First-principles data

| Compound | Space group | System | Method | Result | experimental value |
|---|---|---|---|---|---|
| I | Fmmm | at 2 GPa | PBE+D3(BJ) | volumetric mass density 5.761 g cm⁻³; mean NN distance 3.150 angstrom; average nearest-neighbor distance at the 5-coordinate I site 3.313 angstrom | I2 (orthorhombic, Cmce) at ambient pressure: density 4.93 g/cm³ (293 K) |
| V5TaC4Si2 | P-3m1 | - | LDA | volumetric mass density 7.077 g cm⁻³; mean NN distance 2.112 angstrom; unit-cell parameter a 2.946 angstrom; c 16.86 angstrom; average V-site bond length (first coordination sphere) 2.028 angstrom | - |
| Ti2HfSi2 | I4/mmm | - | PBE | volumetric mass density 6.629 g cm⁻³; mean NN distance 2.527 angstrom; unit-cell parameter a 3.793 angstrom; c 11.51 angstrom; average nearest-neighbor distance at the 4-coordinate Ti site 2.567 angstrom | - |
| Al2Ga3Sb2As3 | Imm2 | - | PBE | volumetric mass density 4.657 g cm⁻³; mean NN distance 2.528 angstrom; unit-cell parameter a 4.198 angstrom; b 20.96 angstrom; c 5.928 angstrom; average nearest-neighbor distance at the 4-coordinate Sb site 2.658 angstrom | - |
| AuNa2P | Cmcm | - | PBE | volumetric mass density 5.144 g cm⁻³; mean NN distance 2.676 angstrom; unit-cell parameter a 8.756 angstrom; b 6.816 angstrom; c 5.926 angstrom; average nearest-neighbor distance at the 15-coordinate Na site 3.357 angstrom | - |
| AgP2NbSe6 | C2 | - | PBE+D3(BJ) | volumetric mass density 5.305 g cm⁻³; mean NN distance 2.331 angstrom; unit-cell parameter a 6.224 angstrom; b 11.72 angstrom; c 6.584 angstrom; conventional-cell β 106.2 degrees | - |
| VSnTiSe6 | P3m1 | - | rev-vdW-DF2 | volumetric mass density 5.636 g cm⁻³; mean NN distance 2.601 angstrom; unit-cell parameter a 3.621 angstrom; c 17.94 angstrom; average nearest-neighbor distance at the 6-coordinate Ti site 2.578 angstrom | - |
| Zn3SSe2 | I-4m2 | - | PBEsol | volumetric mass density 5.015 g cm⁻³; mean NN distance 2.387 angstrom; unit-cell parameter a 3.923 angstrom; c 16.61 angstrom; average nearest-neighbor distance at the 4-coordinate Zn site 2.402 angstrom | - |